Crystal  Symmetry  Case  Method  Remark  Result
(10$\bar{1}$0) face of α-quartz SiO$_2$ carrying 7.6 vicinal silanol groups per nm²  -  etch step (*O)SiF3 + HCl(g) → *OH + SiClF3(g) (HCl breaking the last Si-O back bond; once the site has reacted with 2 HF), cell area 1.31 nm²  HSE06-D3(BJ)//r2SCAN+rVV10  not checked against measurements  reactant adsorption energy (negative if bound) -0.39 eV; relative energy of the separated products (separated reactants = 0) 0.29 eV; energy of reaction from infinitely separated reactants to surface-bound products prior to desorption 0.00 eV; desorption energy of the gas-phase product 0.29 eV
gamma-InSe  R3m  bismuth at the selenium position (Bi$_{Se}$), Wyckoff 3a site with 3 In neighbours, mean distance 2.65 Å, under the most favourable growth conditions, Δμ_Bi = -0.08 eV and Δμ_Se = -1.31 eV relative to the elemental phases  r2SCAN+rVV10 with HSE06 band edges  not checked against measurements  defect formation energy ΔH$_D$,q (q = 0, E$_F$ = E$_V$) 1.25 eV; defect formation energy ΔH$_D$,q (q = -1, E$_F$ = E$_V$) 1.36 eV; formation energy with the Fermi level at midgap 0.78 eV
short-circuited Mo(110)/Hf$_{0.5}$Zr$_{0.5}$O$_2$(001)/Mo(110) capacitor with a polar Pca2_1 film  -  8 cation planes thick, ordered alloy, bcc Mo strained to fit the film, abrupt single-domain model, polarization counted from cubic fluorite, with W in place of the metal of the electrode's first plane at its top interface, polarized away from the top interface, planes counted from the interface that the polarization points away from  r2SCAN+rVV10  not checked against measurements  average atoms-in-molecules (AIM) charge per cation in cation layer 1 2.44 e; average atoms-in-molecules (AIM) charge per cation in cation layer 2 2.67 e; average atoms-in-molecules (AIM) charge per cation in cation layer 3 2.67 e; average atoms-in-molecules (AIM) charge per cation in cation layer 4 2.67 e; average atoms-in-molecules (AIM) charge per cation in cation layer 5 2.67 e; average atoms-in-molecules (AIM) charge per cation in cation layer 6 2.67 e
unpassivated clean GaSb(110) surface  -  reaction SiH4(g) → SiH3* + H* (dissociative adsorption; SiH3 goes to the Ga atom and H to the Sb atom) at two bonded surface atoms (bare Ga and bare Sb), 1.58 nm² supercell  rev-vdW-DF2//r2SCAN+rVV10  r2SCAN+rVV10 missed its lab check on barriers  activation barrier from the adsorbed state 1.14 eV; saddle-point energy relative to the separated reactants 0.87 eV; backward reaction barrier 0.60 eV; overall activation energy, largest rise from any state to a later one 1.14 eV
reaction ScCp2Cl(g) + 19/4 [AlH(CH3)2]2(g) → Al3Sc(s) + 2 AlCp(g) + 7/2 Al(CH3)3(g) + AlCl(g) + 1/2 H2(g) + 17/2 CH4(g)  -  -  CCSD(T) with measured sublimation enthalpies and rev-vdW-DF2's formation energy of the solid  -  reaction enthalpy at 298 K 2.67 eV
2H-MoS2  P63/mmc  Ti on Mo's site, net spin 0 μB at charge 0 and 1 μB at charge -1  HISS  such values missed their lab check  emission FWHM at 0 K for electron capture in charge state 0 0.04 eV
first transition state in the aqueous cleavage of the W-O bond of WO2(OH)-OWO2OH (a cluster model of WO3) by HO2⁻ (keeping its O-O bond)  -  3 further explicit waters, etchant at 1 mol/L, a path on which the metal first binds the new group; at this point: W-O forms  B3LYP-D4/C-PCM  -  imaginary frequency magnitude 38 cm-1
4H-SiC  P6$_3$mc  sulfur at the carbon position neighboring a carbon-site vacancy (S$_{C}$–V$_{C}$), C_h–C_k site pair, M(q = +2) = 0 μ_B, M(q = +1) = 1 μ_B  DFT (r2SCAN)  such barriers missed their lab check, and real ones can be far lower  activation barrier for capture of an electron at charge +2, Marcus model 0.29 eV; E$_b$,p (classical, CC diagram, q = +1 before capture) 0.16 eV; ΔE$_b$ for h⁺ capture (Marcus), initial charge state +1 0.07 eV